Q: What does r²SCAN's bands fitted to HSE06's (without spin-orbit coupling) give for Mg$_3$S$_2$Se (P-3m1) (temperature: 600, bands: hse06, carriers: holes, doping: 19)?
A: The HSE06 energy gap E$_g$ of the underlying band structure is 2.94 eV.

Task: estimate the r2SCAN meta-GGA result for CuSb$_2$Sm(112) surface (P4/nmm).
Answer: surface energy σ 0.81 J/m2